When the Mo$_\text{Zr}$ defect in m-zirconium dioxide (charge +1, spin 1/2, about C1 symmetry, nucleus: O with 1 Mo at 2.03 Å and 3 Zr at 2.20 to 2.33 Å, 2.03 Å from the atom with the most spin) is calculated with PBEsol on HSE06 geometries, the isotropic ¹⁷O hyperfine coupling a is 1.33 MHz, the axial ¹⁷O hyperfine coupling b (A∥ = a + 2b) is -3.44 MHz, the quadrupole coupling eQVzz/h of ¹⁷O is -2.39 MHz and the net spin on the atom (in its Voronoi cell) is 0.021 electrons.

When a slab model of the monoclinic Hf$_{0.5}$Zr$_{0.5}$O$_2$ ($\bar{1}$11) surface (P21/c, free-standing, 6 cation layers) (Hf and Zr in alternate planes, with 2 H2O taken up on each face, doped with 1 La for Hf and 1 interstitial H per 44 Å² cell, dopants in the second cation layer at the face with the higher vacuum level before doping) is calculated with r2SCAN+rVV10 (remark: not checked against measurements; sensitive to the arrangement of H), the mean change on doping in the bond vectors of cation layer 1 (counted from the face with the higher vacuum level before doping) is 0.09 Å, the mean change on doping in the bond vectors of cation layer 2 (counted from the face with the higher vacuum level before doping) is 0.22 Å, the mean change on doping in the bond vectors of cation layer 3 (counted from the face with the higher vacuum level before doping) is 0.09 Å, the mean change on doping in the bond vectors of cation layer 4 (counted from the face with the higher vacuum level before doping) is 0.02 Å, the mean change on doping in the bond vectors of cation layer 5 (counted from the face with the higher vacuum level before doping) is 0.01 Å and the mean change on doping in the bond vectors of cation layer 6 (counted from the face with the higher vacuum level before doping) is 0.01 Å.